Computed values

formula	symmetry	case	functional	remark	result
Ni5Al	P-62m	(10-10) surface, 11.2 Å film	r2SCAN meta-GGA	-	density of states N(E) averaged over approximately EF ± 0.2 eV 0.970 states/eV per atom; spin polarization near the Fermi level -58.02 %; largest on-site spin moment 0.720 μB
SrIr2Si2	I4/mmm	(100) surface, 8.2 Å film	DFT-LDA	-	density of states N(E) averaged over approximately EF ± 0.2 eV 0.402 states/eV per atom
Ag9Cu(110) surface	P4/m, #83	18.0 Å thin film	HSE06 hybrid DFT	doubtful	density of states N(E) averaged over approximately EF ± 0.2 eV 0.236 states/eV per atom
TiNiGa(10-10) surface	P-62m, #189	11.6 Å thin film	r2SCAN meta-GGA	-	density of states N(E) averaged over approximately EF ± 0.2 eV 0.740 states/eV per atom